According to r2SCAN meta-GGA, CuS2Zn [R3m] has a Drude plasma frequency of 3.69 eV, an rms electron group velocity at E_F of 4.56 ×10⁵ m/s, a ρ_0λ product of 17.0 ×10⁻¹⁶ Ω m², a plasma frequency along the direction where it is lowest of 3.13 eV, a plasma frequency along the direction where it is highest of 3.94 eV and a ρλ product along the best axis of 14.7 ×10⁻¹⁶ Ω m². At the r2SCAN meta-GGA level, Al3La3Ru2 [C2/m] shows a Drude plasma frequency of 3.00 eV, an rms electron group velocity at E_F of 4.04 ×10⁵ m/s, a ρ_0λ product of 23.0 ×10⁻¹⁶ Ω m², a plasma frequency along the direction where it is lowest of 2.33 eV, a plasma frequency along the direction where it is highest of 3.41 eV and a ρλ product along the best axis of 18.5 ×10⁻¹⁶ Ω m². According to r2SCAN meta-GGA, Ag2Cl5Li2 [Ima2] has a Drude plasma frequency of 1.31 eV, an rms electron group velocity at E_F of 1.76 ×10⁵ m/s, a ρ_0λ product of 56.9 ×10⁻¹⁶ Ω m², a plasma frequency along the direction where it is lowest of 0.82 eV, a plasma frequency along the direction where it is highest of 1.52 eV and a ρλ product along the best axis of 45.5 ×10⁻¹⁶ Ω m². At the r2SCAN meta-GGA level, BiCaPd3 [Imma] shows a Drude plasma frequency of 3.86 eV, an rms electron group velocity at E_F of 5.99 ×10⁵ m/s, a ρ_0λ product of 21.5 ×10⁻¹⁶ Ω m², a plasma frequency along the direction where it is lowest of 2.88 eV, a plasma frequency along the direction where it is highest of 4.48 eV and a ρλ product along the best axis of 18.3 ×10⁻¹⁶ Ω m².